crystal & symmetry & functional & result \\
\hline
BeCN$_2$ & Cm, #8 & a calculation of effective masses (r2SCAN on HSE06's structure, without spin-orbit coupling) & separation ΔE between the top valence band and the next lower band at the hole band edge 1.84 eV; min[E$_{CB2}$(k) − E$_{CB1}$(k)] for k near the CBM (r2SCAN) 4.14 eV; smallest energy separation to the next band among states near the valence band maximum 1.71 eV \\
Mg3Pd & P63/mmc & DFT-r2SCAN & energy width of the hyperbolic regime 0.00 eV; C* 4; CIELAB L* 84; a* (CIE 1976 L*a*b*) 3; CIE 1976 colour parameter b* 3; minimum ħω_p over polarizations 6.79 eV \\